Task: estimate the r2SCAN on HSE06 geometries result for the indium–vacancy complex (In$_{Zn}$–V$_{Zn}$) in wurtzite ZnO (space group P6$_{3}$mc, no. 186) (charge +1, spin 1, about Cs symmetry, nucleus: Zn with 4 O at 1.94 to 2.00 Å, 2.0 Å from the atom with the most spin, mean of 2 alike, the higher in isotropic coupling's size of 2 such) (remark: the isotropic part lacks core polarization).
Answer: ⁶⁷Zn isotropic hyperfine interaction A$_{iso}$ -10.7 MHz and axial hyperfine parameter b(⁶⁷Zn) (where A∥ = a + 2b) -1.24 MHz

Q: What does HSE give for a vacancy on the indium sublattice in ZnGaInO$_{4}$ (space group P2/m, no. 10) (Ga and Zn ordered in rows, charge -1, spin 1, on the In site with 6 O at a mean 2.19 Å, about C2h symmetry, nucleus: Zn with 5 O at 1.96 to 2.21 Å, 2.02 Å from the atom with the most spin, mean of 2 alike) (remark: this charge is never the stable one; the isotropic part lacks core polarization)?
A: The ⁶⁷Zn isotropic hyperfine interaction A$_{iso}$ is -8.65 MHz and the axial hyperfine parameter b(⁶⁷Zn) (where A∥ = a + 2b) is 0.96 MHz.